We ran r²SCAN on the (111) surface of Cr3Rh in Pm-3n (ending in half a plane of Rh over 3 Cr) and found that its moment within spheres of topmost atoms (Cr) is 3.34 μB.

When BaV₄O₉(100) in P2/c, no. 13 (terminated by a half layer of Ba over O) is calculated with r2SCAN+U, the moment within spheres of topmost atoms (V) is 0.66 μB.

When Sr₂CoF₆(102̄) in P2₁/c, no. 14 (terminated by F over F and Sr) is calculated with r2SCAN+U, the moment within spheres of topmost atoms (Co) is 2.59 μB.

We ran r2SCAN+rVV10 on Yb(H₂PO₂)₃(100) in C2/m, no. 12 (terminated by H over 2 H, H and P) and found that its moment within spheres of topmost atoms (Yb) is 0.95 μB.

We ran r2SCAN+U on LiCoF₄(010) in P2₁/c, no. 14 (terminated by F over F and LiCo) and found that its moment within spheres of topmost atoms (Co) is 3.00 μB.

We ran r²SCAN on La₂AgF₈(010) in C2/m, no. 12 (terminated by F over La) and found that its moment within spheres of topmost atoms (Ag) is 0.57 μB.

We ran r²SCAN on TaCrP(001) in Pnma, no. 62 (terminated by Cr over P) and found that its moment within spheres of topmost atoms (Cr) is 3.41 μB.

When bcc Fe(211) in Im3̄m, no. 229 (terminated by Fe over Fe) is calculated with r²SCAN, the moment within spheres of topmost atoms (Fe) is 3.03 μB.

When NiWO₄(011) in P2/c, no. 13 (terminated by O over Ni) is calculated with r2SCAN+U, the moment within spheres of topmost atoms (Ni) is 1.63 μB.

When Ti₂In₅(310) in P4/mbm, no. 127 (terminated by In over Ti) is calculated with r²SCAN, the moment within spheres of topmost atoms (Ti) is 1.24 μB.

When BiRuO₄(301) in C2/c, no. 15 (terminated by BiRuO₄ over BiRuO₄) is calculated with r²SCAN, the moment within spheres of topmost atoms (Ru) is 0.28 μB.

We ran r²SCAN on NiAsO₂(100) in P2/c, no. 13 (terminated by a half layer of As over O) and found that its moment within spheres of topmost atoms (Ni) is 1.60 μB.

We ran r²SCAN on BaCr(PO₄)₂(001) in C2/m, no. 12 (terminated by a half layer of Ba over O) and found that its moment within spheres of topmost atoms (Cr) is 1.71 μB.

When Cr₅Si₃B(101̄0) in P6₃/mcm, no. 193 (terminated by Si over Cr) is calculated with r²SCAN, the moment within spheres of topmost atoms (Cr) is 1.51 μB.

We ran r²SCAN on TiCoPtZn(100) in F4̄3m, no. 216 (terminated by a half layer of CoPt over TiZn) and found that its moment within spheres of topmost atoms (Co) is 1.66 μB.

We ran r²SCAN on BaLa₂CoS₅(102) in I4/mcm, no. 140 (terminated by La over S) and found that its moment within spheres of topmost atoms (Co) is 2.26 μB.

We ran r2SCAN+U on CaMn₄Si₅O₁₅(11̄1) in P1̄, no. 2 (terminated by O over Mn (out of MnSiO₂), O (out of MnO), Mn (out of MnO), SiO₂ (out of MnSiO₂), O and O) and found that its moment within spheres of topmost atoms (Mn) is 3.99 μB.

We ran r²SCAN on ZrNbO₄(110) in I4₁md, no. 109 (terminated by 2 O over ZrNb) and found that its moment within spheres of topmost atoms (Nb) is 0.16 μB.

We ran r²SCAN on Mn₃B₄(011) in Immm, no. 71 (terminated by a half layer of Mn over Mn and B) and found that its moment within spheres of topmost atoms (Mn) is 3.11 μB.

When the (001) surface of NpSi in Cmcm (ending in Si over 2 Np) is calculated with r²SCAN, the moment within spheres of topmost atoms (Np) is 3.79 μB.

We ran r2SCAN+U on Ni₅O₈(100) in C2/m, no. 12 (terminated by Ni over 4 O) and found that its moment within spheres of topmost atoms (Ni) is 1.51 μB.

We ran r2SCAN+U on the (100) surface of Ca2CoSi2O7 in P-421m (ending in O over Ca) and found that its moment within spheres of topmost atoms (Co) is 2.41 μB.

When EuAu₃(CN)₆·3H₂O(101̄0) in P6₃/mcm, no. 193 (terminated by a half layer of Au over 2 H) is calculated with r2SCAN+rVV10, the moment within spheres of topmost atoms (Eu) is 6.11 μB.

When MnVO₃-II(100) (terminated by 2 O over MnO) is calculated with r²SCAN, the moment within spheres of topmost atoms (Mn) is 3.95 μB and the moment within spheres of topmost atoms (V) is 0.69 μB.